crystal; system; method; remark; lowest eigenvalue of ε(0); intermediate principal static relative permittivity; largest principal component of the total (electronic + ionic) static dielectric tensor
(Nd, Al) co-substituted perovskite CaTiO3 (1 Nd on Ca sites and 1 Al on Ti sites per 8 formula units); one special quasirandom structure, stress-free geometry, space group P1, pseudocubic a ≤ b ≤ c, mechanically clamped single domain at 0 K; DFT-LDA; "the same calculation in r2SCAN+rVV10 missed its lab check; the perovskite cell's tilts and polarity may come from its cation order; the cell is polar, so this may be a frozen ferroelectric's response; r2SCAN+rVV10 overestimates undoped CaTiO3's permittivity"; 99.2; 103; 124
(001)-oriented BaTiO3/BaSnO3 perovskite superlattice; 1 and 1 cation planes in turn, stress-free, space group Amm2, pseudocubic axes a ≤ b, single domain at 0 K and fixed strain; r2SCAN+rVV10 with PBEsol's Born charges and ε∞; this method missed its lab check; 19.6; 25.8; 25.8
perovskite CaTiO3 with 1 K on the Ca site and 1 Ta on the Ti site in 8 formula units; one special quasirandom structure, stress-free geometry, space group P1, pseudocubic a ≤ b ≤ c, mechanically clamped single domain at 0 K; r2SCAN+rVV10 with PBEsol's Born charges and ε∞; "this method missed its lab check; the perovskite cell's tilts and polarity may come from its cation order; the cell is polar, so this may be a frozen ferroelectric's response; r2SCAN+rVV10 overestimates undoped CaTiO3's permittivity"; 89.3; 202; 239
anatase TiO2 co-doped with 1 Bi on Ti and 1 F on O sites per 16 formula units; lowest-energy config. found, stress = 0, SG P1, ideal anatase axes, a ≤ b, single domain, const. strain, T = 0 K; DFT-LDA; "the same calculation in r2SCAN+rVV10 missed its lab check; functionals give different space groups; the cell is polar, so this may be a frozen ferroelectric's response"; 27.0; 43.5; 91.3
KNbO3 with the perovskite structure; (110) film strained biaxially by -2%, space group Amm2 (#38), pc axes a ≤ b, single-domain state at 0 K and fixed strain; r2SCAN+rVV10 with PBEsol's Born charges and ε∞; "this method missed its lab check; the cell is polar, so this may be a frozen ferroelectric's response"; 26.7; 34.1; 191
superlattice of alternating rutile TiO2 and SnO2 layers in the (101) orientation; 3 and 1 cation planes in turn, stress-free, space group Pc, the ideal rutile cell's axes, single domain at 0 K and fixed strain; GGA-PBEsol; "the same calculation in r2SCAN+rVV10 missed its lab check; the rutile cell can't hold a distortion that may lower it; functionals disagree on whether it's polar; the cell is polar, so this may be a frozen ferroelectric's response; undoped rutile TiO2 comes out much too soft"; 43.8; 72.4; 78.6
perovskite CaTiO3 with 1 K on the Ca site and 1 Nb on the Ti site in 8 formula units; one special quasirandom structure, stress-free geometry, space group P1, pseudocubic a ≤ b ≤ c, mechanically clamped single domain at 0 K; DFT-LDA; "the same calculation in r2SCAN+rVV10 missed its lab check; the perovskite cell's tilts and polarity may come from its cation order; the cell is polar, so this may be a frozen ferroelectric's response; r2SCAN+rVV10 overestimates undoped CaTiO3's permittivity"; 109; 169; 492
rutile TiO2 supercell (16 formula units) with 2 In and 1 W substituting for Ti atoms; lowest in energy of the configurations sampled, zero-stress P1 structure, undistorted rutile axes a ≤ b, monodomain at 0 K with strain held fixed; r2SCAN+rVV10 with PBEsol's Born charges and ε∞; "this method missed its lab check; the rutile cell can't hold a distortion that may lower it; undoped rutile TiO2 comes out much too soft"; 58.6; 133; 208
perovskite-type SrZrO3 with 2 Y on the Zr sublattice and 1 vacancy on the O sublattice per 8 formula units; minimum-energy configuration among those sampled, fully optimized, Pm symmetry, a ≤ b ≤ c in pseudocubic notation, monodomain, clamped-cell response at 0 K; r2SCAN+rVV10 with PBEsol's Born charges and ε∞; "this method missed its lab check; the cell is polar, so this may be a frozen ferroelectric's response"; 26.9; 29.7; 38.5